Compound; System; Method; Computed gap of the thin slab with its surface states (before the step) [eV]; Highest occupied level of the slab (before the step, relative to vacuum) [eV]; Lowest unoccupied level of the slab (before the step, relative to vacuum) [eV]
(10-10) surface of β-Si3N4 terminated by NH2 (4.5 nm⁻²) and NH (4.5 nm⁻²); etch step (*N)3SiF + H2O(g) → (*N)2SiF(OH) + *NH (H2O breaking the Si-N back bond), 1.32 nm² cell; HSE06-D3(BJ)//r2SCAN+rVV10; 4.85; -5.67; -0.82